First-principles data

According to r2SCAN+rVV10, La2SbSe5 in No. 55 has a principal component of the electric field gradient at the lanthanum site of 4.79 ×10²¹ V/m², a La quadrupolar asymmetry parameter ηQ of 0.84, a La quadrupolar coupling magnitude of 23.8 MHz, a max. NQR freq. (La) of 4.72 MHz, a principal component of the electric field gradient at the antimony site of -2.21 ×10²¹ V/m² and a Sb quadrupolar asymmetry parameter ηQ of 0.63.
According to r2SCAN, sodium scandium rhodium oxide (Na4ScRh3O8) in No. 166 has a principal component of the electric field gradient at the scandium site of 2.52 ×10²¹ V/m², a Sc quadrupolar asymmetry parameter ηQ of 0.00, a Sc quadrupolar coupling magnitude of 13.4 MHz, a max. NQR freq. (Sc) of 2.87 MHz, a principal component of the electric field gradient at the rhodium site of -2.15 ×10²¹ V/m² and a Rh quadrupolar asymmetry parameter ηQ of 0.34.
At the r2SCAN level, intermetallic Ni2Ru2Rh7 in No. 2 shows a principal component of the electric field gradient at the nickel site of -1.26 ×10²¹ V/m², a Ni quadrupolar asymmetry parameter ηQ of 0.47, a Ni quadrupolar coupling magnitude of 4.95 MHz, a max. NQR freq. (Ni) of 2.56 MHz, a principal component of the electric field gradient at the ruthenium site of 1.30 ×10²¹ V/m² and a Ru quadrupolar asymmetry parameter ηQ of 0.65.
According to r2SCAN, intermetallic CuAgIn4 in No. 140 has a principal component of the electric field gradient at the copper site of -1.14 ×10²¹ V/m², a Cu quadrupolar asymmetry parameter ηQ of 0.00, a Cu quadrupolar coupling magnitude of 6.07 MHz, a max. NQR freq. (Cu) of 3.04 MHz, a principal component of the electric field gradient at the silver site of -4.22 ×10²¹ V/m² and an Ag quadrupolar asymmetry parameter ηQ of 0.00.
According to r2SCAN, Nb2AuSn in I4/mmm has a principal component of the electric field gradient at the niobium site of 5.75 ×10²¹ V/m², a Nb quadrupolar asymmetry parameter ηQ of 0.00, a Nb quadrupolar coupling magnitude of 44.5 MHz, a max. NQR freq. (Nb) of 7.42 MHz, a principal component of the electric field gradient at the tin site of -17.6 ×10²¹ V/m² and a Sn quadrupolar asymmetry parameter ηQ of 0.00.
At the r2SCAN+rVV10 level, YRbGeS4 in No. 11 shows a principal component of the electric field gradient at the rubidium site of 2.58 ×10²¹ V/m², a Rb quadrupolar asymmetry parameter ηQ of 0.13, a Rb quadrupolar coupling magnitude of 8.33 MHz, a max. NQR freq. (Rb) of 4.18 MHz, a principal component of the electric field gradient at the yttrium site of 6.49 ×10²¹ V/m² and an Y quadrupolar asymmetry parameter ηQ of 0.97.
At the r2SCAN+rVV10 level, C12H36Cl3CrO6S6 in No. 148 shows a principal component of the electric field gradient at the chromium site of -0.51 ×10²¹ V/m², a Cr quadrupolar asymmetry parameter ηQ of 0.00, a Cr quadrupolar coupling magnitude of 1.86 MHz, a max. NQR freq. (Cr) of 0.928 MHz, a principal component of the electric field gradient at the oxygen site of 16.6 ×10²¹ V/m² and an O quadrupolar asymmetry parameter ηQ of 0.22.
According to r2SCAN, Ba2Au3Ga in Pmm2 has a principal component of the electric field gradient at the gallium site of 9.68 ×10²¹ V/m², a Ga quadrupolar asymmetry parameter ηQ of 0.15, a Ga quadrupolar coupling magnitude of 40.0 MHz and a max. NQR freq. (Ga) of 20.1 MHz.
At the r2SCAN level, intermetallic PdZn2 in No. 63 shows a principal component of the electric field gradient at the palladium site of 3.30 ×10²¹ V/m², a Pd quadrupolar asymmetry parameter ηQ of 0.75, a Pd quadrupolar coupling magnitude of 52.6 MHz and a max. NQR freq. (Pd) of 14.5 MHz.
At the r2SCAN level, intermetallic SrPt2Sn2 in No. 11 shows a principal component of the electric field gradient at the strontium site of 2.73 ×10²¹ V/m², a Sr quadrupolar asymmetry parameter ηQ of 0.80, a Sr quadrupolar coupling magnitude of 20.1 MHz and a max. NQR freq. (Sr) of 3.17 MHz.
At the r2SCAN+rVV10 level, rubidium lithium vanadium sulfide (Rb2LiVS4) in No. 70 shows a principal component of the electric field gradient at the sulfur site of 1.34 ×10²¹ V/m², a S quadrupolar asymmetry parameter ηQ of 0.28, a S quadrupolar coupling magnitude of 2.24 MHz and a max. NQR freq. (S) of 1.14 MHz.
At the r2SCAN level, intermetallic ZrNb2Al4 in No. 139 shows a principal component of the electric field gradient at the zirconium site of 3.55 ×10²¹ V/m², a Zr quadrupolar asymmetry parameter ηQ of 0.00, a Zr quadrupolar coupling magnitude of 15.1 MHz, a max. NQR freq. (Zr) of 4.53 MHz, a principal component of the electric field gradient at the niobium site of -8.45 ×10²¹ V/m² and a Nb quadrupolar asymmetry parameter ηQ of 0.00.
At the r2SCAN level, lanthanum silver gallium oxide (La4AgGaO) in No. 63 shows a principal component of the electric field gradient at the silver site of 18.1 ×10²¹ V/m², an Ag quadrupolar asymmetry parameter ηQ of 0.02, a principal component of the electric field gradient at the gallium site of 0.23 ×10²¹ V/m², a Ga quadrupolar asymmetry parameter ηQ of 0.38, a Ga quadrupolar coupling magnitude of 0.953 MHz and a max. NQR freq. (Ga) of 0.488 MHz.
At the r2SCAN level, Na2Zn(CO3)2 in R-3 shows a principal component of the electric field gradient at the sodium site of 0.024 ×10²¹ V/m², a Na quadrupolar asymmetry parameter ηQ of 0.00, a Na quadrupolar coupling magnitude of 0.060 MHz, a max. NQR freq. (Na) of 0.030 MHz, a principal component of the electric field gradient at the zinc site of -0.019 ×10²¹ V/m² and a Zn quadrupolar asymmetry parameter ηQ of 0.00.
According to r2SCAN+rVV10, TlMgAlCl6 in P312 has a principal component of the electric field gradient at the thallium site of -7.44 ×10²¹ V/m², a Tl quadrupolar asymmetry parameter ηQ of 0.00, a principal component of the electric field gradient at the magnesium site of 0.23 ×10²¹ V/m², a Mg quadrupolar asymmetry parameter ηQ of 0.00, a Mg quadrupolar coupling magnitude of 1.11 MHz and a max. NQR freq. (Mg) of 0.333 MHz.
At the r2SCAN level, protactinium iron boride (PaFe3B) in No. 221 shows a principal component of the electric field gradient at the protactinium site of 0.00 ×10²¹ V/m², a principal component of the electric field gradient at the iron site of -4.77 ×10²¹ V/m², a Fe quadrupolar asymmetry parameter ηQ of 0.00 and a principal component of the electric field gradient at the boron site of 0.00 ×10²¹ V/m².